* AlAg [Fmm2], Au-on-Ag substitution (site 2 of 4), 1 in 12: HISS mean density of states in a window of roughly ±0.4 eV centred on E_F 0.288 states/eV per atom